DFT results

crystal; symmetry; functional; result
La₂ScLuO₆; #6; r2SCAN; electron effective mass 0.70 m_e
ScSCl; #160; HSE06+BSE; "binding energy of the lowest direct exciton 1.134 eV; energy of the lowest bright exciton 2.732 eV; refractive index at 589 nm with excitons 2.187"